Computed values

Within DFT-PBEsol, Ga substituting for Mg in CaMgTi2O6 [R3] (1 in 4) is found to have an energy of substitution of 3.4 eV.
Within DFT-r2SCAN, the Zr3Se2 (100) surface [I4/mmm] (slab thickness = 7.3 Å) is found to have a calculated band gap of 0.0 eV.
Within MACE-MPA-0 (machine-learned potential), Mn3PtNi4 [Cmmm] is found to have a Voigt–Reuss–Hill shear modulus of 72.10 GPa, a Young's modulus (Voigt–Reuss–Hill average) of 186.9 GPa, a Poisson's ratio (Hill) of 0.296, a polycrystalline P-wave velocity of 5.043 km/s, a polycrystalline shear wave velocity of 2.716 km/s and an elastic-constant Debye temperature TD of 387.6 K.
Within SevenNet-l3i5 (machine-learned potential), Si(Ga) (4-fold site) in YAu2Ga2 [Cmme] (sublattice concentration 1/12) is found to have an energy of substitution of 0.4 eV.
the MoPtPd (010) surface [Imm2] (slab thickness = 9.8 Å) was studied in DFT-HSE06, where its calculated band gap equals 0.0 eV.
Within DFT-r2SCAN, Ga(Mg) (q = 0) in Mg3Ru2Ga3 [P-62m] (24-site supercell) is found to have an average outward displacement of the defect's nearest neighbors of -0.020 angstrom and a maximum host-atom displacement of 0.110 angstrom.
V(Se) (q = 0) in Ge6S3SeTe2 [Pm] (48-site supercell) was studied in HISS+SOC, where its calculated width of the largest electronic gap close to EF equals 0.371 eV and its calculated occupied-unoccupied gap equals 0.371 eV.
As(Se) (q = 0) in a sheet of AsSeCl (36-site supercell) was studied in TASK, where its WF equals 5.9 eV.
Within MACE-MPA-0 (machine-learned potential), AlRh7Ni6Ag2 [I-42m] is found to have a bulk modulus of 189 GPa.
Cl substituting for S in Zr2S [P-3m1] (1 in 9) was studied in r2SCAN+SOC (remark: doubtful: it includes the strain energy of another functional's geometry), where its energy of substitution equals 1.9 eV.
Within vdW-DF-cx, a film with its surfaces parallel to the (010) planes of LaCo2Zn5 (thickness ≈ 7 Å, indices referred to the ordered cell) (remark: doubtful) is found to have a density of states N(E) averaged over approximately EF ± 0.2 eV of 0.596 states/eV per atom.
A neutral H interstitial in Ti2Rh9Cu [P4/mmm] (48-atom cell) was studied in r2SCAN+rVV10, where its density of states N(E) averaged over approximately EF ± 0.4 eV equals 0.847 states/eV per atom.
Within DFT-r2SCAN, In2S [P31m] is found to have a cell volume per atom of 26 Å^3/atom.
Within DFT-r2SCAN, Ge(Al) (next to 6 Al, 4 Co, 2 Ni and 2 Ru) in Ru2Co3NiAl6 [Pmmm] (sublattice concentration 1/12) is found to have an energy of substitution of 1.0 eV.
A (311) film of NiSi2 (about 15 Å thick) was studied in HISS, where its WF equals 5.1 eV.
the K3Na3Bi2 (11-20) surface [P3m1] (slab thickness = 11.3 Å) was studied in DFT-r2SCAN, where its EA equals 2.6 eV.
Within MACE-MPA-0 (machine-learned potential), the TaVW4 (110) surface [P4/mmm] (slab thickness = 4.4 Å) is found to have a surface energy per unit area of 3.0 J/m2.
Within DFT-HSE06, CdHg2S3 [Cm] is found to have a calculated width of the largest electronic gap close to EF of 0.964 eV and a calculated occupied-unoccupied gap of 0.964 eV.
Within r2SCAN+D3(BJ), Se substituting for S (site 3 of 3) in Zr2SnS6 [P-3m1] (1 in 24) is found to have a calculated width of the largest electronic gap close to EF of 1.158 eV and a calculated occupied-unoccupied gap of 1.158 eV.
Ni(Pb) in rock-salt PbSe [Fm-3m] (sublattice concentration 1/16) was studied in DFT-HSE06, where its calculated width of the largest electronic gap close to EF equals 0.816 eV, its calculated occupied-unoccupied gap equals 0.816 eV, its cell spin magnetic moment equals 2 Bohr magnetons and its largest single-site spin moment (m_max) equals 1.558 Bohr magnetons. As measured, undoped PbSe (halite, Fm-3m) has a band gap of 0.26 eV (298 K).
Within GFN1-xTB (tight binding), MgCuAgI4 [I-4] is found to have a cell volume per atom of 35 Å^3/atom.
the TiV6Mo5 (010) surface [Cmmm] (slab thickness = 6.5 Å) was studied in HSEsol (remark: doubtful: it includes the strain energy of another functional's geometry), where its surface energy per unit area equals 3.2 J/m2.
Cd substituting for In in CuInBrI3 [P1] (1 in 5) was studied in DFT-HSE06, where its calculated width of the largest electronic gap close to EF equals 2.458 eV and its calculated occupied-unoccupied gap equals 0.000 eV.
the LaRhSb2 (101) surface [P4/nmm] (slab thickness = 12.0 Å) was studied in MS-B86bl, where its density of states N(E) averaged over approximately EF ± 0.2 eV equals 0.564 states/eV per atom.
Within r2SCAN+rVV10, the Fe4Pt (110) surface [I4/m] (slab thickness = 13.8 Å) is found to have a density of states N(E) averaged over approximately EF ± 0.2 eV of 0.642 states/eV per atom, a spin polarization P close to the Fermi level of -58.26 % and a largest single-site spin moment (m_max) of 3.259 Bohr magnetons.
Bi(Pt) in Rb2PtTe2 [C2/m] (sublattice concentration 1/7) was studied in DFT-r2SCAN, where its cell spin magnetic moment equals 1 Bohr magnetons and its largest single-site spin moment (m_max) equals 0.324 Bohr magnetons.
Gd substituting for In in zinc-blende InSb [F-43m] (1 in 16) was studied in DFT-PBEsol (remark: doubtful), where its cell spin magnetic moment equals 7.225 Bohr magnetons and its largest single-site spin moment (m_max) equals 7.013 Bohr magnetons.
SrTiF6 [Fm-3m] was studied in DFT-r2SCAN, where its formation energy from the elements equals -3.9 eV per atom.
Within DFT-HSE06, wolframite-type ScTaO4 [P2/c] is found to have a calculated band gap of 5.8 eV.
A 2D sheet of PdNb2Te6 [C2/m] (2L) was studied in rVV10, where its cleavage energy equals 0.5 J/m2.
Within rVV10, a sheet of Mo2ReSe6 [Cm] (1 layer) is found to have a WF of 4.2 eV.
Within DFT-PBEsol, Cs4Ca4AsPSb2 [I4mm] is found to have a bulk modulus of 20 GPa.